First-principles data

formula, space group, system, expt., functional, remark, result
PdAg8Ge7Si8P24, Cm, -, -, r2SCAN, -, ρ 4.23 g cm⁻³; decomposition energy (negative if stable) 49 meV/atom; energy of cohesion 3.68 eV per atom; density of states at the Fermi level 0.15 per eV per atom
MgBeTe2, I-42d, (102)-oriented surface, -, the study of adsorption in HSE06 (starting from r²SCAN+rVV10's structures), -, oxygen adsorption energy calculated with the HSE06 hybrid functional 0.64 eV; sulfur adsorption energy calculated with the HSE06 hybrid functional 0.22 eV; oxygen adsorption energy minus sulfur adsorption energy with the HSE06 hybrid functional 0.42 eV
Sr3Ga2O6, R-3, -, -, HSE06, -, cell volume per atom 16.2 Å³ per atom
ScHf5N4, C2/m, O_i, -, r2SCAN, with one N atom pushed out of its site, change in cell volume induced by one extra oxygen atom -1.7 Å3
Ca2NiTeO6, P2_1/c, -, -, r²SCAN+U, -, shear modulus μ 74 GPa; tensile modulus 190 GPa
BiO2, C2/c, -, -, r²SCAN+rVV10, -, E_f -1.18 eV per atom
Li12Pa3NbSe16, C2, -, -, r2SCAN, -, ρ 5.12 g cm⁻³; decomposition energy (negative if stable) 2 meV/atom; energy of cohesion 4.09 eV per atom
AlVW2O8, P2/c, -, -, r²SCAN+U, -, shear modulus μ 105 GPa; tensile modulus 272 GPa
Pt5Au4, P-3m1, -, -, r²SCAN+rVV10, -, cell volume per atom 16.1 Å³ per atom
ZnTe, F-43m, -, "density = 5.72 g/cm³, cohesive energy = 109 kcal/mol", r2SCAN, -, ρ 5.61 g cm⁻³; decomposition energy (negative if stable) -402 meV/atom; energy of cohesion 2.44 eV per atom
C6N4S2Cl2, P2_1/c, -, -, r²SCAN+rVV10, -, ρ 2.10 g cm⁻³; decomposition energy (negative if stable) 236 meV/atom; energy of cohesion 5.15 eV per atom
CdSn2As2, R-3m, -, -, r²SCAN+rVV10, -, shear modulus μ 27 GPa; tensile modulus 70 GPa
CuSbS, Pnma, -, -, "the study of doping limits (r²SCAN, against HSE06's band edges)", -, n-type Fermi-level limit below E_C -0.06 eV; p-type Fermi-level pinning energy above the valence-band maximum -0.79 eV
PbTi3O7, P2_1/m, -, -, "r²SCAN (on a learned potential's structures, which DFT didn't relax again where its forces were small, with any size correction from that potential's own relaxations)", -, interstitial Cu migration barrier along the lowest-energy path 0.729 eV
Ca47NiSn16O16, Fmm2, -, -, r2SCAN, -, cell volume per atom 22.4 Å³ per atom
chalcopyrite CdSnSb2, -, -, -, r2SCAN, -, cell volume per atom 35.0 Å³ per atom
Bi2SiO5, Cmc2_1, (010)-oriented surface, -, r2SCAN, -, surface formation energy 0.69 J/m²
Ba2Bi2O5, P2_1/c, Cl_i, -, "the study of a defect (r²SCAN, against HSE06's band edges)", -, defect formation energy at mid-gap under the most favorable growth conditions 2.95 eV; interstitial formation energy at mid-gap (elemental reference) 0.59 eV
Pd5AlTe, P4/mmm, -, -, r2SCAN, -, shear modulus μ 45 GPa; tensile modulus 121 GPa
Mn3FeS6, R-3, -, -, r²SCAN+rVV10, -, magnetic moment per atom 0.70 μB per atom
Gd16Bi15AlO48, R3, -, -, r2SCAN, -, K_0 74 GPa
Zr4N5, C2/m, (001)-oriented surface, -, r2SCAN, -, workfunction 3.36 eV
MgZn3Te4, P-4m2, -, -, r²SCAN+rVV10, -, cell volume per atom 29.4 Å³ per atom
Ag2HgGeTeSe3, P1, -, -, r2SCAN, -, electronic part of the relative permittivity at the r²SCAN level 10.49
HgBeTe2, I-42d, (114) surface, -, r²SCAN+rVV10, -, surface formation energy 0.50 J/m²
BaY2S4, Pnma, (100)-oriented surface, -, r²SCAN+rVV10, -, IP 4.77 eV
Ga2SeS5, P1, -, -, "r²SCAN+rVV10, without spin-orbit coupling, over all directions", -, average electron effective mass 0.77 m_0
Hf15SnO32, P1, -, -, "a learned potential, on slabs that it relaxed and DFT didn't", -, "mean surface energy γ of the equilibrium morphology (slabs relaxed by ML force field, not by DFT) 1.56 J/m²; percentage area of the dominant form in the equilibrium habit, from slabs optimised with a machine-learned interatomic potential and not DFT 25 %; equilibrium crystal shape (ECS) flatness (slabs relaxed by ML potential, not DFT) 1.11; equilibrium morphology elongation (slabs optimised with an ML potential, not with DFT) 1.03; Wulff particle sphericity Ψ (surface slabs relaxed by a machine-learning force field, not DFT) 0.886"
Na5P3O10, C2/c, -, "formation enthalpy = -1054 kcal/mol, or -2.5392 eV/atom (form II, 298 K)", r2SCAN, -, E_f -2.42 eV per atom
GaSn2Bi, I-42d, -, -, r²SCAN+rVV10, -, equilibrium crystal shape (ECS) elongation 1; equilibrium morphology flatness 1.03; Wulff-averaged surface energy 0.591 J/m²; 5 nm particle formation energy 0.210 eV per atom; sphericity of the Wulff shape 0.93
Ir2BeSi, Fm-3m, (331)-oriented surface, -, r2SCAN, -, workfunction 5.11 eV
Y2AgS, Cmcm, (010)-oriented surface, -, "RPA, on RPBE's structures", -, CO adsorption energy E_ads calculated within the random-phase approximation (RPA) -1.41 eV